When RbSb4F13 (space group I4/m) is calculated with r2SCAN+rVV10, the nearest neighbours (Sb–F) is 1.93 Å, the nearest neighbours (F–F) is 2.75 Å and the nearest neighbours (Rb–F) is 2.80 Å.

When the Sr-La-Ga compound SrLa2Ga6 (space group P6/mmm) is calculated with DFT-r2SCAN (remark: metallic, and in good metals electrons carry most of the heat), the electronic thermal conductivity by Wiedemann Franz at 300 K is 8.4 W/(m K), the bulk over shear modulus is 1.27, the longitudinal sound speed is 4.71 km/s, the transverse sound speed is 2.92 km/s, the mean sound speed is 3.22 km/s, the Debye temperature is 330 K and the minimum lattice thermal conductivity is 0.70 W/(m K).

When Ti4GeC2Sb (space group P-6m2) is calculated with DFT-r2SCAN, the mean Bader basin volume (Ti) is 9.5 Å³, the mean Bader basin volume (Ge) is 22.3 Å³, the mean Bader basin volume (C) is 13.7 Å³ and the mean Bader basin volume (Sb) is 25.2 Å³.

We ran DFT-r2SCAN on Rb2NaGaI4 (space group P2/m) and found that its r2SCAN gap without the coupling is 3.35 eV.

When the Ba-Pt-Bi compound Ba2PtBi2 (space group C2/m) is calculated with r2SCAN+rVV10, the states at Fermi level with spin-orbit coupling is 0.58 per eV per atom.

We ran DFT-r2SCAN on Ga5Al3 (space group C2/m) and found that its elastic constant (C11) is 85.7 GPa, its elastic constant (C12) is 67.2 GPa, its elastic constant (C13) is 57.1 GPa, its elastic constant (C22) is 64.2 GPa, its elastic constant (C23) is 73.0 GPa and its elastic constant (C33) is 75.0 GPa.

We ran r2SCAN+SOC on Th(CO3)2 (space group C2/c) and found that its valence spin splitting is 0.00 meV, its valence spin splitting coefficient α is 0.00 eV Å, its conduction spin splitting is 0.00 meV and its conduction spin splitting coefficient α is 0.00 eV Å.

When the Nb-Rh-Pt compound NbRh2Pt6 (space group P42/mnm) is calculated with DFT-r2SCAN, the absorption of a small sphere in water (400 to 700 nm) is 8.1 μm²/μm³ and the absorption of a small sphere in water (700 to 1350 nm) is 3.0 μm²/μm³.